Q: What does r²SCAN+rVV10//rev-vdW-DF2 give for the reaction CH3CHCH* → CH3CCH* + H* on Si-terminated tetragonal MoSi2(112) (remark: the same calculation in rev-vdW-DF2 missed its lab check; the surface itself rearranges; the saddle is mainly another motion than the bond's breaking)?
A: The activation energy (Ea) relative to the adsorbed reactant state is 1.47 eV.

Task: estimate the LAK on r²SCAN geometries result for a 3C-SiC crystal (F-43m) with 1.8×10²¹ tellurium atoms per cubic centimeter incorporated on 3.7% of its silicon sites (periodic doping, neutral charge state, lattice vectors held at pristine r2SCAN values, -43m symmetry at the dopant, SOC off) (remark: the same calculation in HSE06 missed its lab check; another form is close in energy, and other methods may prefer it).
Answer: calculated bandgap shift upon doping, measured between the host-like band edges -0.227 eV

Task: estimate the HSE result for non-crystalline Ga-Zn oxide with Ga and Zn in a 5:1 molar ratio (remark: a learned potential made the glass).
Answer: share of the lowest empty state on Ga 39 %, share of the lowest empty state on Zn 9 % and share of the lowest empty state on O 53 %

Q: What does r²SCAN+rVV10 give for wurtzite Al₀.₆₇Sc₀.₃₃N with Mg on 18.8% of the cation sites and compensating vacancies on 6.25% of the N sites (fully relaxed, single Al₂₃Sc₁₆Mg₉N₄₅ SQS)?
A: The open-circuit LA velocity along c, vL^D is 7.52 km s⁻¹.

Task: estimate the r²SCAN+rVV10 with HSE06 band edges result for Ba_In in zinc-blende InP (best-case growth conditions for incorporation, μ_Ba = -2.44 eV and μ_In = -0.39 eV with the elemental standard states as zero) (remark: not converged with the cell's size; not checked against measurements).
Answer: defect formation energy at the valence band maximum (q = +1) 2.51 eV, defect formation energy at the valence band maximum (q = 0) 2.96 eV, defect formation energy at the valence band maximum (q = -1) 3.68 eV and energy of defect formation with the Fermi level at the gap centre 2.96 eV

Task: estimate the HSE06 on r²SCAN geometries result for an In atom (neighbours O at 2.07, 2.10, 2.14 and 2.14 Å; nearest metal In at 3.15 Å; 4.55 Å from the defect) at an O vacancy (charge +1; the missing O was bonded to 2 Ga and 1 Zn; nearest metals Zn at 1.8 Å, Ga at 1.8 Å, Ga at 2.8 Å, Ga at 3.7 Å and In at 3.9 Å) in low-density a-InGaZnO₄ (ρ = 5.24 g/cm³) (remark: a learned potential made the glass; this form is never the stable one in HSE06).
Answer: s-projected atomic spin population (PAW sphere) 0.004 electrons, p component of the local spin magnetization in the PAW sphere 0.002 electrons and d spin density integrated over the atom's PAW sphere 0.000 electrons

Q: What does CCSD(T)//ωB97X-D3(BJ) give for the gas-phase dissociation Ru(allyl)(CO) → Ru(CO) + allyl (remark: not checked against measurements; some of this molecule's thresholds have a large triples correction)?
A: The 0 K bond dissociation energy is 3.01 eV.

Task: estimate the HSE06 + transition-state theory with a kT/h prefactor result for a Ge dangling bond back-bonded to three Ge atoms near the GeO₂/Ge(001) interface (0.9 Å into the Ge from interface 1, total charge +1, reaction: Ge-H + H in a bond of the channel → bare Ge + H2) (remark: one path at one site in one model; an end point may not be fully relaxed; more than one step, with one saddle converged; the reactants have a lower arrangement; not checked against measurements).
Answer: lg(kf/s⁻¹), ZPE-corrected, at 125 °C 0.9 and lg(kf/s⁻¹), ZPE-corrected, at 400 °C 6.0

Q: What does r²SCAN+rVV10 give for the Cu_3 cluster on a 1T-SnS₂ monolayer (minimum-energy configuration found, non-reacted with the surface) (remark: this method missed its lab check; a much lower form may have been missed; rests on an intact structure that is metastable against reacting with the surface)?
A: The energy gain per atom on clustering of isolated adatoms (positive if clustering is favourable) is -0.51 eV, the energy to remove one atom from the cluster as an isolated adatom is -1.16 eV, the E_f/atom, referenced to the bulk metal is 1.47 eV and the binding energy per atom relative to free atoms (positive = bound) is 2.66 eV.

Task: estimate the binary-encounter-Bethe (BEB) theory on Hartree-Fock orbitals with an ωB97M-V threshold result for gaseous NClBr (name: bromochloronitrogen) (remark: not checked against measurements).
Answer: electron-impact total ionization cross section (TICS) at 70 eV 8.50 Å², electron-impact total ionization cross section (TICS) at 100 eV 8.19 Å², electron-impact total ionization cross section (TICS) at 200 eV 6.39 Å², electron-impact total ionization cross section (TICS) at 500 eV 3.69 Å² and electron-impact total ionization cross section (TICS) at 1000 eV 2.22 Å²

Q: What does r²SCAN (VASP) give for Ge on P's site at the intrinsic stacking fault on (111) in GaP (F-43m) (charge -1) (remark: not checked against measurements; uncertain by about 0.005 eV from the potential step across the fault)?
A: The dopant segregation energy at the site closest to the fault plane, taken from the side of the polar fault with the lower dopant energy, negative values meaning segregation is favored is -0.001 eV and the dopant segregation energy at the most favorable site near the fault, taken from the side of the polar fault with the lower dopant energy, negative values meaning segregation is favored is -0.006 eV.

Task: estimate the LAK on r²SCAN geometries result for a Ga atom (bonded to 5 O at 1.85 to 2.04 Å) in amorphous InGaZnO_x (In/Ga/Zn molar ratio 1/3/2) (no defects, quench #3) (remark: such values missed their lab check; a learned potential made the glass).
Answer: NQCC C_Q for Ga-71 -21.9 MHz

Q: What does PBEsol + non-self-consistent spin-orbit coupling on rescaled r²SCAN geometries give for a suspended (111)-oriented film, 2.22 nm in thickness, of Ir (Fm-3m, No. 225) (at 300 K, for charge transport in the [1-21] direction in a slab of 10 atomic planes) (remark: not checked against measurements)?
A: The ballistic conductance per unit width is 46.5 G₀/nm, the ballistic conductance per unit area is 1.63 ×10¹⁵ S/m², the specific ballistic conductance (G/A) divided by its bulk value is 0.847 and the electrical conductivity normalized to the bulk value for the same constant relaxation time is 0.690.

Q: What does r²SCAN give for S on Ge's site next to interstitial O in diamond-cubic Ge (Fd-3m) (at the measured lattice, charge 0, atom: Ge with 1 O at 1.77 Å, 1 S at 2.34 Å and 2 Ge at 2.42 to 2.46 Å, 1.8 Å from the defect)?
A: The ground-state partial charge on germanium from Bader analysis is 0.85 e and the shift in the QTAIM atomic charge of Ge from its value in the defect-free crystal is 0.85 e.

Task: estimate the HSE result for O vacancy with 2 added F atoms near the amorphous Al₂O₃/amorphous In₃GaZn₂O₈ interface (at a depth of 5.2 Å in amorphous Al₂O₃ from interface 1) (remark: one site in one model; not checked against measurements).
Answer: passivation energy gain relative to 2 free F atoms (positive = bound), for charge 0 both with and without the added atoms 11.88 eV

Q: What does optB88-vdW//rev-vdW-DF2 give for the reaction AlH(CH3)2* + TaF5* → AlH(CH3)2F* + TaF4* on Al-terminated Al3Ta(110) (remark: this method puts whole depositions too far uphill)?
A: The reaction energy E_rxn, non-interacting separate adsorbates is -0.47 eV.

Q: What does scalar-relativistic ωB97M-V give for a free pair of neutral palladium and platinum atoms (lowest electronic state found, relative to the separated-atom limit) (remark: not checked against measurements)?
A: The pair potential V(r) at r = 0.4 Å is 8021.0 eV, the pair potential V(r) at r = 0.45 Å is 5562.9 eV, the pair potential V(r) at r = 0.5 Å is 3966.1 eV, the pair potential V(r) at r = 0.6 Å is 2169.3 eV, the pair potential V(r) at r = 0.7 Å is 1245.5 eV and the pair potential V(r) at r = 0.8 Å is 725.6 eV.

Task: estimate the r²SCAN result for antipolar Pbca-Hf₀.₅Zr₀.₅O₂ with 25% of the host cations replaced by titanium (fully relaxed, single Hf₁₂Zr₁₂Ti₈O₆₄ SQS) (remark: not checked against measurements).
Answer: shortest pseudocubic lattice parameter 4.944 angstrom, median of the three pseudocubic lattice parameters 5.017 angstrom and length of the longest pseudocubic cell edge 5.183 angstrom

Q: What does r²SCAN give for an O atom (bonded to 4 In; 3.97 Å from the defect) (the lower in coupling of 2 such) at an O vacancy (charge +2; the missing O was bonded to 4 In; nearest metals In at 2.1 Å, In at 2.2 Å, In at 2.3 Å, In at 2.3 Å and In at 3.4 Å) in amorphous In-Zn oxide (In:Zn = 5:1) (remark: such values missed their lab check; a learned potential made the glass; includes a lasting rearrangement of the glass)?
A: The nuclear quadrupole coupling constant C_Q of ¹⁷O is -1.03 MHz and the asymmetry ηQ of the quadrupole coupling tensor is 0.39.

Q: What does r²SCAN+rVV10 give for Ga-substituted Al₀.₇₅Sc₀.₂₅N in the zinc blende structure, with a Ga cation site fraction of 33.3% (fully relaxed, single Al₂₀Ga₁₆Sc₁₂N₄₈ SQS)?
A: The ECN(N) is 3.9 and the average bond length of N is 1.953 angstrom.

Task: estimate the HSE06 on r²SCAN+rVV10 geometries result for La,Ge-codoped polar orthorhombic (Pca2_1) Hf₀.₅Zr₀.₅O₂ with La on 6.25% and Ge on 3.12% of the cation sites and compensating vacancies on 1.56% of the O sites (σ = 0, Zr₁₅Hf₁₄La₂GeO₆₃ SQS (one configuration), homogeneous P reversal through Pbcm, O anions traversing the metal planes) (remark: not checked against measurements).
Answer: switching barrier Eb 164.8 meV per formula unit

Task: estimate the harmonic transition-state theory on RPBE//rev-vdW-DF2 result for the surface reaction C5H5* + O* → cyclo[CCHCHCHCH]* + OH* over Rh(111).
Answer: 200 °C forward rate constant per site at unit coverages, log10(k/s⁻¹) -4.0, 300 °C forward rate constant per site at unit coverages, log10(k/s⁻¹) -1.0, 400 °C forward rate constant per site at unit coverages, log10(k/s⁻¹) 1.2 and 300 °C reverse rate constant per site at unit coverages, log10(k/s⁻¹) 7.2

Task: estimate the r²SCAN result for Irᵢ in β-Si₃N₄ (μ_tot(q = -1) = 0 μB, μ_tot(q = -2) = 1 μB) (remark: one charge is never the lowest (negative U); this method missed its lab check).
Answer: (-1/-2) double acceptor level above the valence band 4.17 eV and (-1/-2) double acceptor level below the conduction band 0.82 eV

Task: estimate the r²SCAN result for a suspended (111)-oriented film, 1.18 nm in thickness, of Al₃Sc (Pm-3m, No. 221) (slab of 5 atomic layers, ordered F adlayer (3.5 atoms/nm²) on the top surface, 300 K, transport along [10-1]) (remark: not checked against measurements).
Answer: ballistic conductance per unit width at E − EF = -0.2 eV 5.20 G₀/nm, ballistic conductance per unit width at E − EF = -0.1 eV 4.33 G₀/nm, ballistic conductance per unit width at E − EF = +0.1 eV 4.26 G₀/nm and ballistic conductance per unit width at E − EF = +0.2 eV 4.39 G₀/nm